compound; system; functional; remark; reaction threshold energy from thermochemistry at 0 K [eV]
the gas-phase dissociative ionization e⁻ + GaMe2I → GaMe2 + I⁺ + 2 e⁻; -; CCSD(T)//ωB97X-D3(BJ); not checked against measurements; 13.67
BH(CO)⁻ formation by electron attachment to gas-phase BH2(CO) with loss of a neutral hydrogen atom; -; r2SCAN-D4//ωB97X-D3(BJ); not checked against measurements; 2.65
the gas-phase dissociative electron attachment e⁻ + Y(OH)2 → Y(OH) + OH⁻; -; PBE0-D3(BJ)//ωB97X-D3(BJ); not checked against measurements; 3.43
the gas-phase ion-pair formation e⁻ + GaMe(OEt) → GaMe⁺ + OEt⁻ + e⁻; -; ωB97M-V//ωB97X-D3(BJ); not checked against measurements; 8.44
the gas-phase ion-pair formation e⁻ + Hf(NMe2)2(NEtMe) → Hf(NMe2)(NEtMe)⁺ (rearranged) + NMe2⁻ + e⁻; -; PBE0-D3(BJ)//ωB97X-D3(BJ); not checked against measurements; 8.76
gas-phase ion-pair formation e⁻ + GeH(OMe)3 → GeH(OMe)2⁻ + OCH3⁺ (rearranged) + e⁻; -; ωB97M-V//ωB97X-D3(BJ); not checked against measurements; 8.84
gas-phase dissociative ionization e⁻ + Mo(O)EtCl → MoEtCl⁺ + O + 2 e⁻; -; ωB97M-V//ωB97X-D3(BJ); "not checked against measurements; unsure, as CCSD(T) disagrees; a ground state's spin is unsure"; 13.87
the gas-phase dissociative electron attachment e⁻ + InMeI → InI⁻ + CH3; -; CCSD(T)//ωB97X-D3(BJ); not checked against measurements; -0.06
gas-phase dissociative electron attachment e⁻ + GeMe3(SMe) → GeMe3⁻ + SMe; -; B2GP-PLYP-D3(BJ)//ωB97X-D3(BJ); not checked against measurements; 2.23
gas-phase dissociative ionization e⁻ + SnHEt2 → SnHEt + C2H5⁺ + 2 e⁻; -; CCSD(T)//ωB97X-D3(BJ); not checked against measurements; 9.64
ZrF4⁺ + AsH3 + 2e⁻ channel in electron ionization of gas-phase ZrF4(AsH3); -; PBE0-D3(BJ)//ωB97X-D3(BJ); not checked against measurements; 13.93
the gas-phase dissociative electron attachment e⁻ + GaH2Et → GaHEt + H⁻; -; ωB97M-V//ωB97X-D3(BJ); not checked against measurements; 2.64
reaction RuOBr3(g) + e⁻ → RuOBr2⁺(g) + Br(g) + 2e⁻; -; PBE0-D3(BJ)//ωB97X-D3(BJ); not checked against measurements; 11.36
reaction CFClBr(g) + e⁻ → CFBr⁺(g) + Cl(g) + 2e⁻; -; CCSD(T)//ωB97X-D3(BJ); not checked against measurements; 12.36
the gas-phase ion-pair formation e⁻ + Si(allyl)Me3 → Si(allyl)Me2⁺ + CH3⁻ + e⁻; -; B2GP-PLYP-D3(BJ)//ωB97X-D3(BJ); not checked against measurements; 9.74
the gas-phase ion-pair formation e⁻ + Fe(CO)3(N2) → Fe(CO)2(N2)⁻ + CO⁺ + e⁻; -; r2SCAN-D4//ωB97X-D3(BJ); "not checked against measurements; the double hybrid and the other functionals disagree"; 13.76
gas-phase dissociative ionization e⁻ + IrCp(CO)(CNMe) → Ir(CO)(CNMe)⁺ + Cp + 2 e⁻; CNMe: methyl isocyanide; r2SCAN-D4//ωB97X-D3(BJ); "not checked against measurements; a ground state's spin is unsure"; 11.31
CBr⁻ formation by electron attachment to gas-phase CClBr with loss of a neutral chlorine atom; -; r2SCAN-D4//ωB97X-D3(BJ); not checked against measurements; 1.80
NH2⁻ formation from InF(NH2) by gas-phase DEA with loss of neutral InF; -; B2GP-PLYP-D3(BJ)//ωB97X-D3(BJ); not checked against measurements; 0.10
SnF2⁻ formation by electron attachment to gas-phase SnF2I with loss of a neutral iodine atom; -; CCSD(T)//ωB97X-D3(BJ); not checked against measurements; -0.61
gas-phase EI fragmentation pathway TaI3 + e⁻ → TaI2 + I⁺ + 2e⁻; -; r2SCAN-D4//ωB97X-D3(BJ); "not checked against measurements; includes a large, rough spin-orbit shift; a ground state's spin is unsure"; 13.81
gas-phase dissociative ionization e⁻ + RhCp(CO)(PF3) → RhCp(CO) + PF3⁺ + 2 e⁻; -; B2GP-PLYP-D3(BJ)//ωB97X-D3(BJ); "not checked against measurements; a ground state's spin is unsure"; 13.89
gas-phase EI fragmentation pathway ScCl2(SH) + e⁻ → ScCl(SH) + Cl⁺ + 2e⁻; -; PBE0-D3(BJ)//ωB97X-D3(BJ); not checked against measurements; 18.12
gas-phase DEA channel TaO(NH2) + e⁻ → TaO⁻ + NH2; -; ωB97M-V//ωB97X-D3(BJ); "not checked against measurements; spin-contaminated"; 3.25
the gas-phase ion-pair formation e⁻ + HfCp → Hf⁺ + Cp⁻ + e⁻; -; PBE0-D3(BJ)//ωB97X-D3(BJ); "not checked against measurements; an atom's spin-orbit lowering may be too small"; 9.11
gas-phase ion-pair formation e⁻ + InMe2Et → InMeEt⁺ + CH3⁻ + e⁻; -; PBE0-D3(BJ)//ωB97X-D3(BJ); not checked against measurements; 8.38
gas-phase DEA reaction FeF3 + e⁻ → FeF2 + F⁻; -; PBE0-D3(BJ)//ωB97X-D3(BJ); not checked against measurements; 0.22
TaCl5⁺ + TaCl5⁻ ion-pair channel in electron collisions with gas-phase [TaCl5]2; -; B2GP-PLYP-D3(BJ)//ωB97X-D3(BJ); not checked against measurements; 8.79
gas-phase dissociative ionization e⁻ + GaEt → Ga⁺ + C2H5 + 2 e⁻; -; r2SCAN-D4//ωB97X-D3(BJ); not checked against measurements; 8.37
gas-phase ion-pair formation e⁻ + Ti(MeCp)F3 → TiF3⁻ + MeCp⁺ + e⁻; -; PBE0-D3(BJ)//ωB97X-D3(BJ); "not checked against measurements; a ground state's spin is unsure"; 10.07
gas-phase EI fragmentation pathway SnHBr3 + e⁻ → SnBr3 + H⁺ + 2e⁻; -; r2SCAN-D4//ωB97X-D3(BJ); not checked against measurements; 16.26
gas-phase dissociative electron attachment e⁻ + ZnMe(dmae) → ZnMe⁻ + dmae; dmae: 2-dimethylaminoethoxo; r2SCAN-D4//ωB97X-D3(BJ); not checked against measurements; 3.12